{"compound": "TaS2", "system": "sheet, two layers, parallel, S over S", "method": "rev-vdW-DF2", "density of states within about 0.2 eV of the Fermi level [states/eV per atom]": 0.755}